Calculated properties

## Fr2NpI6 [Fm-3m]
r²SCAN+U results
nearest neighbours (Np–I): 3.00 Å
nearest neighbours (Fr–I): 4.28 Å

## Sc3PdO [Cmcm]
DFT-r2SCAN results
nearest neighbours (Sc–O): 2.22 Å
nearest neighbours (Sc–Pd): 2.74 Å

## Hg2(H2S)(SH) [P1]
r²SCAN+rVV10 results
nearest neighbours (H–S): 1.35 Å
nearest neighbours (Hg–S): 2.71 Å

## V12Ge3Si [Pmmm]
DFT-r2SCAN results
nearest neighbours (V–V): 2.29 Å
nearest neighbours (V–Si): 2.60 Å
nearest neighbours (V–Ge): 2.64 Å

## diindium pentatelluride(II) [C2/c, no. 15]
r²SCAN+rVV10 results
nearest neighbours (In–Te): 2.74 Å
nearest neighbours (Te–Te): 2.91 Å

## NiPdF2 [R-3m]
r²SCAN+U+rVV10 results
nearest neighbours (Ni–F): 1.98 Å
nearest neighbours (Pd–F): 2.84 Å

## Al$_2$Ca$_2$Ni$_{15}$ [R$\bar{3}$m, no. 166]
DFT-r2SCAN results
nearest neighbours (Ni–Ni): 2.37 Å
nearest neighbours (Ni–Al): 2.50 Å
nearest neighbours (Ca–Ni): 2.94 Å

## C$_{20}$H$_{16}$O$_2$ [P$\bar{1}$, no. 2]
r²SCAN+rVV10 results
nearest neighbours (C–H): 1.08 Å
nearest neighbours (C–O): 1.22 Å
nearest neighbours (C–C): 1.35 Å

## MnPdVSe4 [Cm]
DFT-r2SCAN results
nearest neighbours (V–Se): 2.49 Å
nearest neighbours (Pd–Se): 2.56 Å
nearest neighbours (Mn–Se): 2.61 Å

## Y6In2CO [Fm-3m]
DFT-r2SCAN results
nearest neighbours (Y–C): 2.41 Å
nearest neighbours (Y–O): 2.43 Å
nearest neighbours (Y–In): 3.42 Å

## Bi$_2$NaO$_6$Os [R3, no. 146]
DFT-r2SCAN results
nearest neighbours (Os–O): 1.97 Å
nearest neighbours (Na–O): 2.23 Å
nearest neighbours (Bi–O): 2.33 Å

## CsTe$_4$Yb [P4/nbm, no. 125]
r²SCAN+rVV10 results
nearest neighbours (Te–Te): 2.79 Å
nearest neighbours (Yb–Te): 3.21 Å
nearest neighbours (Cs–Te): 3.90 Å

## KAgPtF6 [P-31c]
DFT-r2SCAN results
nearest neighbours (Pt–F): 1.95 Å
nearest neighbours (Ag–F): 2.47 Å
nearest neighbours (K–F): 2.63 Å

## Al$_4$GeRh [I4$_1$/amd, no. 141]
DFT-r2SCAN results
nearest neighbours (Rh–Al): 2.50 Å
nearest neighbours (Al–Ge): 2.65 Å

## Rh$_5$Sr$_8$ [Pm$\bar{3}$m, no. 221]
DFT-r2SCAN results
nearest neighbours (Sr–Rh): 3.12 Å

## Rh$_3$Sc$_5$ [Cmmm, no. 65]
DFT-r2SCAN results
nearest neighbours (Sc–Rh): 2.73 Å
nearest neighbours (Sc–Sc): 2.89 Å